rVV10 gives a sheet of GeSeTe (P21/m) (1 layer) a ΔHf of 0.1 eV per atom. LDA predicts that a free-standing 2D crystal of ScTaO₄ (P2/m) (2-layer slab) has a valence band maximum below the vacuum level of 8.3 eV. HSE06 gives ScNi6P4 (P-6m2) a near-Fermi-level density of states (DOS, window half-width ≈ 0.4 eV) of 0.294 states/eV per atom. PBEsol+D3(BJ) predicts that Cs₂K₃CuBi₂ (R3m) has a mixing energy relative to Cs₅CuBi₂ and K₅CuBi₂ in the R3̄m structure of -18.21 meV/atom. r²SCAN gives a neutral Ga_Sb center (site 1 of 3) in Ga₃Al₃As₂Sb₄ (Pmm2) (24 atoms per supercell, pure elements as reference) (remark: doubtful) a ΔEf of 1.7 eV. DSH gives Tl₂PdBr₄ (P4/mmm) (remark: doubtful) a computed widest gap in the density of states around EF of 2.760 eV. PBEsol gives a Pb_Na center (site 1 of 2) in Na₂Li₂NpO₅ (Cm) (1/8 substitution) a lattice parameter a of 10.23 Å, a b-axis lattice constant of 4.499 Å, a unit cell dimension c of 7.325 Å, a ⟨d⟩ from the doped site to its 6 NNs of 2.464 Å and a change in cell volume per atom of 4.183 %. mBEEF predicts that a (10-10) film of Y2RhGa3 (about 14 Å thick (on the ordered crystal's own axes)) has a near-Fermi-level density of states (DOS, window half-width ≈ 0.2 eV) of 0.439 states/eV per atom. r2SCAN+D3(BJ) predicts that a sheet of GeAsSe (C2/m) (5 layers) has an E_vac − E_CBM of 4.3 eV. r2SCAN+SOC gives Ti₃AuN₂ (P6₃/mmc) a near-Fermi-level density of states (DOS, window half-width ≈ 0.4 eV) of 0.541 states/eV per atom. PBEsol+DMFT predicts that an In_Al center in MoCuAl₂ (P4/mmm) (12.5% In-doped) has a largest paramagnetic-state d-shell local moment at long times of 0.338 μB and a largest instantaneous d-shell magnetic moment of 1.728 μB. PBEsol gives a neutral Vac_Ba center in Ba₂CdSe₂F₂ (P4̄m2) (28-atom host supercell) (remark: doubtful) a net spin magnetic moment per cell of 0.338 μB and a maximum local spin moment of 0.042 μB.